First-principles data

CsGaSe2 (space group No. 15), substitutional In on the Ga site, 1-in-8 replacement | r2SCAN+SOC (remark: doubtful: it includes the strain energy of another functional's geometry) | substitution energy: 0.24 eV